Simulation summary

## Mg2TeO5 in C2/c, neutral Te vacancy, 48-atom cell
PBEsol results
remark: doubtful
calculated widest gap near the Fermi level: 1.476 eV

## Al2Cu2Ni(010) in #8, 3.5 Å film
MACE-MPA-0 (machine-learned potential) results
surface energy: 1.5 J/m²